First-principles data

tetragonal CrMo2W (P4/mmm) by r2SCAN+rVV10 => DOS near EF (about ±0.4 eV) 0.620 states/eV per atom
B-O5Ta2 (C2/c), Ir_Ta, 25% Ir by DFT-LDA (remark: doubtful: the moment doesn't fit the electron count, so bands are partly filled on this k-mesh) => net spin magnetic moment per cell 0.689 Bohr magnetons, maximum atom-resolved spin moment 0.345 Bohr magnetons
orthorhombic AlBaCu2 (010) (Pmmn), 3.5 Å film by HSE06 hybrid DFT (remark: doubtful) => DOS near EF (about ±0.2 eV) 0.568 states/eV per atom
ZrMo2O8 (P-3m1), As substituting for Mo, 16.7% As by rev-vdW-DF2 => computed max. energy gap near EF 3.156 eV, computed E_gap (HOMO-LUMO) 0.000 eV
kaliochalcite (Cu2H3KO10S2), neutral V_Cu, 36-atom cell by GGA-PBEsol => net spin magnetic moment per cell 1 Bohr magnetons, maximum atom-resolved spin moment 0.490 Bohr magnetons
BaPbCl4 (P4/mmm) by v2-sregTM => orientationally averaged effective hole mass (harmonic average) 1.533 m₀
AgCuW, thin film exposing the (100) face, about 11 Å thick, with Ru for the outermost Ag by BEEF-vdW => WF 4.84 eV
orthorhombic ordered BaSe0.5Te0.5 (Pmmn) by HISS => computed max. energy gap near EF 2.634 eV, computed E_gap (HOMO-LUMO) 2.634 eV